Computed values

1. tetragonal FeAg8 (I4/mmm): DFT (PBEsol) density ρ 10.47 g cm⁻³, ⟨d_NN⟩ 2.805 Å, unit-cell parameter a 8.547 Å, c-axis lattice parameter 3.991 Å, mean distance between the silver site and the 12 closest atoms 2.844 Å
2. TiSi2O6 (C2), +3.6% uniaxial strain along [010], other dimensions held: DFT (PBEsol) theoretical min. direct gap 4.386 eV
3. ScAsS4 (I-4): SCAN+rVV10 theoretical bandgap energy 1.47 eV
4. delta-Sb2Te, uniaxial [11-20] strain of -3%: r²SCAN+D3(BJ) density of states within about 0.2 eV of the Fermi energy 0.080 states/eV per atom, energy difference ΔE with respect to the unstrained lattice 4.780 meV atom⁻¹, longitudinal stress in uniaxial tension (+) or compression (−) -1.596 GPa
5. monoclinic Zn4SeTe2S (Cm), uniaxial [001] strain of -0.8%: SG4 volume per atom 24.1 A^3/atom
6. Ta5Al (C2/m), at 3 GPa: DFT (PBEsol) density of states within about 0.2 eV of the Fermi energy 0.797 states/eV per atom
7. trigonal In2AgAu3Sn3 (P3m1): DFT-LDA (remark: doubtful) density of states within about 0.2 eV of the Fermi energy 0.308 states/eV per atom
8. TlSe-type InGaSe2 (I4/mcm): PET-MAD-S 1.6 (machine-learned potential) volume per atom 26.2 A^3/atom
9. tetragonal MgIrAgIn (P42/mmc): MS-PBEl (remark: doubtful: it includes the strain energy of another functional's geometry) ΔE relative to the F-43m configuration 9.823 meV atom⁻¹
10. tetragonal MnPb2 (I4/mcm): DFT (PBEsol) (remark: not the ground state; doubtful) magnetocrystalline anisotropy energy (MAE, easy axis positive) 0.714 meV atom⁻¹, magnetocrystalline anisotropy energy density (positive for an easy axis) 5.109 MJ/m³
11. Zn2AgS4 (Fd-3m), on the lattice of Co2AgS4: r2SCAN meta-GGA ⟨d_NN⟩ 2.284 Å, mean distance between the zinc site and the 6 closest atoms 2.334 Å
12. perovskite-type Mn4C (Pm-3m), +2.4% uniaxial strain along [001]: DFT-LDA (remark: doubtful: the run may have ended in a false, metastable or unconverged electronic or spin state) density of states within about 0.2 eV of the Fermi energy 1.132 states/eV per atom, spin polarization near the Fermi level 0.54 %, largest local spin magnetic moment μ_spin 0.985 μ_B